monoclinic HfO2(010) between TiN(001) electrodes with 7.5 more O per nm², N atom (bonded to 4 Ti at 1.91 to 2.18 Å; 0.3 Å into the electrode from the electrode's outer plane) in a stack; r²SCAN (remark: one small model of the interface); q_Bader(N) in the ground state -1.53 e